Computed values

When a (11-20)-oriented RbNaTlBi surface (R3m, No. 160) (10.6 Å film) is calculated with GGA-PBEsol, the surface energy is 0.27 J/m2.
When a (0 1 0)-oriented Ga3AlBAs5 surface (Cm, No. 8) (5.8 Å film) is calculated with mBEEF, the ionization energy is 5.50 eV.
When a (11-20)-oriented B2PSb surface (R3m, No. 160) (8.6 Å film) is calculated with rSCAN, the electron affinity is 4.77 eV.
We ran GGA-PBEsol on FeRuPd6Ni4 (C2/m) (remark: doubtful: it relaxed to a cell whose proportions differ from the given one's by over 8%) and found that its energy of mixing from FePd3Ni2 and RuPd3Ni2 in the Cmmm structure is -0.119 meV/atom, its Poisson's ratio (Hill average) is 0.314, its longitudinal speed of sound in a polycrystal is 5.390 km/s, its transverse speed of sound in a polycrystal is 2.806 km/s and its elastic Debye temperature is 397.5 K.
We ran GGA-PBEsol on the (110) surface of Ga2SiS (I-42d) (9.8 Å film) and found that its surface energy is 0.73 J/m2.
When LiSn7Se8 (Fmmm, No. 69) (close pair) is calculated with HSE (remark: doubtful: it includes the strain energy of another functional's geometry), the interaction energy of the pair (negative for attraction) is 0.191 eV.
We ran r²SCAN on ordered Mg0.8Zn0.2Se (I-4m2, No. 119) and found that its mean electron effective mass is 0.20 m_e.
When the point defect V(S)^{0} (next to 3 Al and 1 Zn) in ZnAl5S8 (I-4m2, No. 119) (28-atom cell, from the pure elements) is calculated with BEEF-vdW (remark: doubtful: it includes the strain energy of another functional's geometry), the formation energy is 2.84 eV.
We ran r²SCAN on the point defect V(Mg)^{0} in CaMg4Au2 (P42/mnm, No. 136) (28-atom cell, from the pure elements) and found that its formation energy is 1.28 eV.
We ran r²SCAN on ordered Mn2Co4AlSn0.5Si0.5 (C2/m, No. 12) (remark: doubtful: it includes the strain energy of another functional's geometry) and found that its formation energy is -0.36 eV/atom.
We ran HSE on the point defect W(Pt) in fluorite-type PtIn2 (1 in 8) and found that its substitution energy is 5.11 eV.
We ran HSE on the point defect Al(Cr)^{0} in TiCrAlC (P-6m2, No. 187) (32-atom cell, from the pure elements) (remark: doubtful: it includes the strain energy of another functional's geometry) and found that its formation energy is -4.62 eV.